Calculated properties

Q: What does DFT (LDA) give for a 4-layer stack of BN in Ab Bc Cb Bc stacking (sites lettered from the bottom, anions in capitals) (remark: not checked against measurements; the LDA lacks long-range dispersion)?
A: The interlayer binding energy (per interface) is 10.11 meV/Å².

Q: What does DFT-HSE06 give for Nb7As4 (space group C2/m) (r2SCAN structure, axes b < c < a)?
A: The product ρλ of resistivity and mean free path (constant mean free path, from the conductivity's mean over directions) is 22.7 ×10⁻¹⁶ Ω m².

Q: What does HSE06 (relaxed in HSE06) give for O-site N in amorphous In-Zn mixed oxide ([In]:[Zn] = 1:3) (remark: a learned potential made the glass; not checked against measurements, and a related check on crystals missed)?
A: The standard deviation over sites of the effective correlation energy U is 0.30 eV.

Task: estimate the r2SCAN+rVV10 result for AlMeCl2 adsorbed on bare Ir(111) (coverage 0.98 per nm², intact) (remark: this method missed its lab check; counts from the monomer, though the vapour can be largely dimers).
Answer: adsorption energy (negative if bound) -2.33 eV

Q: What does r2SCAN-D4//ωB97X-D3(BJ) give for the abstraction Si(CH3)4(g) + OH(g) → Si(CH2)(CH3)3(g) + H2O(g) (remark: the same calculation in ωB97M-V missed its lab check on activation energies)?
A: The activation enthalpy at 298 K (from separated reactants, doublet path) is -25.8 kJ/mol.

Task: estimate the HISS result for zinc at the lanthanum position (Zn_{La}) in hexagonal La2O3 (space group P-3m1) (net spin moment: 0 μB for charge -1, 1 μB for charge -2) (remark: one charge is never the lowest (negative U); the host itself traps this carrier about as well; this method missed its lab check).
Answer: transition level above valence band (-1/-2) 5.62 eV and transition level below conduction band (-1/-2) 0.27 eV

Q: What does DFT-PBEsol give for randomly placed Al atoms on W sites in Al5W (space group P6322) (6.2 per 100 lattice sites, or 38% of the W sites)?
A: The density of states at the Fermi level is 0.36 states/(eV atom).

Task: estimate the r2SCAN-D4//ωB97X-D3(BJ) result for the gas-phase dissociative electron attachment e⁻ + RuFCl3 → RuFCl2 + Cl⁻ (remark: not checked against measurements; a ground state's spin is unsure).
Answer: thermochemical threshold energy at 0 K -1.11 eV